Simulation summary

[r²SCAN+rVV10 on rescaled r²SCAN geometries] Al2Cu (space group I4/mcm), Br at a vacancy trap on the Cu sublattice, Br with 6 Al and 2 Cu neighbors, one Al having left its site to become an antisite on the Cu sublattice (remark: not checked against measurements; the small cell strains the interstitial, raising its energy): vacancy trapping energy of interstitial bromine neglecting zero-point energy (positive when trapping is favorable) = 1.18 eV, Eb(Br–vacancy) for interstitial Br (positive = bound, incl. r²SCAN ZPE) = 1.19 eV